PBE+D3(BJ) gives a two-dimensional crystal of In$_4$Ga$_2$Se$_5$S (No. 8) (2-layer stack) a cleavage energy E$_{cl}$ of 0.32 J m-2.
rev-vdW-DF2 predicts that a sheet of Tl2Ti2AsPSe10 (Cm) (2 layers) has a cleavage energy E$_{cl}$ of 0.30 J m-2.